Computed values

compound; system; theory; remark; minimum activation energy for a single proton jump to another O, charge state +1 [eV]
low-density amorphous InGaZnO4 (mass density 5.24 g/cm³) containing an H_i defect; mean across sites; HSE; "a learned potential made the glass; not checked against measurements"; 0.73